Formula; Symmetry; System; Method; Result
SrCa₃Cu; P2₁/m; -; phonons alone in r2SCAN, at 300 K; "r2SCAN electron mean free path at 300 K, including any spin-orbit correction 11.0 nm; phonon contribution to the electrical resistivity at 300 K at the r2SCAN level, with any spin-orbit coupling (SOC) correction included 22.71 μΩ·cm"
Sc3Zr2Sb3; P63/mcm; -; r2SCAN+rVV10; "rigidity modulus 52 GPa; Young modulus 132 GPa"
CuZn2InSe4; I-42m; temperature: 300, mass of: In, mass: 65.4; Boltzmann equation in the hybrid HSE06, with In's mass set to 65.4; "orientationally averaged κ_ph at T = 300 K from the BTE with HSE06 force constants and an artificial mass for one element 8.03 W m⁻¹ K⁻¹; lattice thermal conductivity along the most conductive direction at 300 K from the Boltzmann transport equation (HSE06, atomic mass of one element changed) 8.25 W m⁻¹ K⁻¹; lowest directional κ_L at 300 K from the HSE06 phonon Boltzmann transport equation with one element's mass modified 7.92 W m⁻¹ K⁻¹; lattice thermal conductivity anisotropy ratio κ_max/κ_min at 300 K (BTE, HSE06, one element's mass changed) 1.04; average κ_L without isotope scattering at 300 K (HSE06 BTE, one element's mass modified) 8.14 W m⁻¹ K⁻¹; mean frequency-normalised phonon broadening at 300 K from HSE06 Boltzmann transport with one element's atomic mass artificially changed 1.53 %"
orthorhombic Bi₂MoO₆; -; wavelength: 1550; at 1550 nm, r2SCAN carried to HSE06's gap by Miller's rule; "max. d_eff (phase-matched, λ = 1550 nm) 3.83 pm/V; phase-matched figure of merit d_eff²/n³ at 1550 nm 1.18 pm²/V²; powder d_eff (λ = 1550 nm) 5.45 pm/V; maximum SHG coefficient d for parallel pump and harmonic polarizations at 1550 nm 6.72 pm/V"
Ag₂Au₃; P4/m; -; r2SCAN+rVV10, from the Fermi surface; mean plasma frequency 7.79 eV
SiAs₄Se₄; P3̄m1; -; r2SCAN+D4, with independent particles; "thin-film extinction coefficient (k) at λ = 193 nm 1.87; film RI at 193 nm 1.01"
RbNa₂NbO₄; I4̄2m; -; DFT-HSE06; calculated band-gap energy 5.75 eV
ZnBeTe₂; I4̄2d; temperature: 300; r2SCAN+rVV10; "highest principal lattice thermal conductivity (LTC) at 300 K from an r2SCAN phonon BTE calculation 17.16 W m⁻¹ K⁻¹; isotope-pure κ_ph at T = 300 K, averaged over directions (BTE, r2SCAN) 17.72 W m⁻¹ K⁻¹; four-phonon contribution to the total scattering rate of heat-carrying phonons at 300 K (BTE, r2SCAN) 9.7 %; Λ_50 at 300 K (phonon BTE, r2SCAN) 201.0 nm; aa component of the lattice thermal conductivity tensor at 300 K (BTE with r2SCAN force constants) 17.16 W m⁻¹ K⁻¹; b-axis κ_l at T = 300 K obtained by solving the BTE with the r²SCAN functional 17.16 W m⁻¹ K⁻¹"
Zr₆P₂N; C2/m; -; DFT-r2SCAN; "second-highest principal plasma energy divided by the highest 0.75; solar absorptance α_s (flat surface) 46 %; T_vis (daylight, 10 nm thick film) 23 %; LSPR quality factor −ε′/ε″ (λ = 633 nm) 0.00; R at 633 nm 52 %; polarization contrast in reflectance at 633 nm 5 points"
Ag₂MgSiSe₄; Pc; temperature: 300; derived from AMSET without the carriers' screening of phonons (r2SCAN's bands fitted to HSE06's, with spin-orbit coupling), and from the phonons' Boltzmann equation (r2SCAN); figure of merit zT at 600 K and optimal electron doping, with κ_l scaled from its 300 K value 0.628
AgIn5Te8; P-42m; -; DFT-r2SCAN; bulk elastic modulus 26 GPa
BaNb₈O₁₄; Pbam; -; DFT-HSE06; calculated min. direct gap 0.86 eV